DFT results

- Ge5 Pb1 (space group C2/m, #12), +1.5% uniaxial strain along [100]: WC (remark: doubtful) elastic strain energy 1.489 meV per atom
- ordered Hf0.75Zr0.25O2 (space group P1, #1), +1% biaxial strain in the (001) plane: PBEsol elastic strain energy 2.774 meV per atom, mean biaxial stress (tension positive) 4.370 GPa
- ordered GaSb0.75As0.25 (space group Cm, #8), +2% biaxial strain in the (001) plane: BLYP+D3 elastic strain energy 6.343 meV per atom, mean biaxial stress (tension positive) 1.711 GPa
- WMo2N3 (space group P-6m2), -2% biaxial strain in the (11-20) plane: PET-OMat-S (machine-learned potential) elastic strain energy 16.62 meV per atom, mean biaxial stress (tension positive) -13.26 GPa